First-principles data

r2SCAN+rVV10 gives the etch step (*Ge)GeH2Cl + H2O(g) → *GeH + GeH2Cl(OH)(g) (H2O breaking the last Ge-Ge back bond) on Ge(111), with one H on each top Ge atom (1.25 nm² cell) (remark: its k-points omit Γ, so the gap may be too wide) an E_HOMO (slab, before reaction, vs. vacuum) of -4.93 eV, an energy of the lowest unoccupied state of the initial slab, referenced to vacuum of -3.44 eV and a slab HOMO energy vs. vacuum after reaction, with any gas-phase product removed of -4.69 eV.

PBEsol on HSE06 geometries gives a V_C-Ge_C pair in diamond (carbon) (charge -1, spin 1/2, about C2h symmetry, nucleus: Ge with 6 C at 2.00 to 2.02 Å, part of the defect, 2.02 Å from the atom with the most spin) (remark: not a gapped ground state in this method) a ⁷³Ge NQCC (eQV_zz/h) of 19.5 MHz and a ∫(ρ↑ − ρ↓) dV over the atom's Voronoi cell of 0.018 electrons.

r2SCAN+rVV10 with HSE06 band edges gives a Siᵢ center in α-arsenic telluride (with the pure elements as reservoirs) (remark: a lower state may be missing; the guest may have taken a host atom's site; not checked against measurements) a ΔH_f (E_F = E_VBM + E_g/2) of 0.62 eV.

r2SCAN+rVV10//rev-vdW-DF2 gives CCHC(O)O adsorbed on Pt(111) (remark: the same calculation in rev-vdW-DF2 missed its lab check) a formation energy relative to CH₄(g), H₂O(g) and H₂(g) of 4.80 eV.

ωB97X-D3(BJ) predicts that the gas-phase protolysis WHCp2I + HI → WCp2I2 + H2 has a reaction entropy ΔS_r (298 K, 1 bar) of -37.1 J/(mol K) and a reaction zero-point energy change ΔE_ZPE of -5.9 kJ mol⁻¹.

harmonic transition-state theory on rev-vdW-DF2 predicts that the conversion of adsorbed CH₃CH and adsorbed oxygen into adsorbed CH₃C and adsorbed OH on Ir(100) (remark: this method missed its lab check on barriers; a lower minimum lies just before the saddle) has a log10 of the forward rate constant in site⁻¹ s⁻¹ at 200 °C and unit coverages of 10.0, a log10 of the forward rate constant in site⁻¹ s⁻¹ at 300 °C and unit coverages of 10.5 and a log10 of the forward rate constant in site⁻¹ s⁻¹ at 400 °C and unit coverages of 10.8.

LAK on r2SCAN geometries gives an O atom (bonded to 4 In; 3.40 Å from the defect) at an O vacancy (charge +2; the missing O was bonded to 4 In; nearest metals In at 2.1 Å, In at 2.2 Å, In at 2.4 Å, In at 2.6 Å and In at 3.5 Å) in amorphous In-Ga oxide (In:Ga = 3:1) (remark: such values missed their lab check; a learned potential made the glass; the structure isn't a minimum in HSE06) a ¹⁷O quadrupole coupling constant (C_Q) of -3.27 MHz.

r2SCAN+rVV10 predicts that Te on Se's site beside a vacancy of Se across the layer in free-standing monolayer 2H-WSe₂ (remark: such values missed their lab check) has a (-1/0) charge transition level above the VBM of 1.53 eV, a (-1/0) charge transition level below the CBM of 0.18 eV and a (0/-1) charge transition level relative to the vacuum level of -3.82 eV.